GLLB-SC gives chalcopyrite ZnGeN2 (under biaxial strain of +0.5% in the (001) plane) a calculated direct gap Eg,dir of 2.700 eV. When unstrained ZnGeN2 (Pna21) is measured, the band gap is 3.4 eV (direct). MACE-MPA-0 (machine-learned potential) gives Cr2MoFe6Si3 (space group Immm) a GH of 87.64 GPa, a VRH-averaged elastic modulus E of 233.4 GPa, a frequency of the highest optical mode at Γ in the computed cell of 347.8 cm^-1, a ν (Hill average) of 0.332, a polycrystalline longitudinal sound velocity of 6.735 km/s and a S-wave velocity of the polycrystalline material of 3.378 km/s.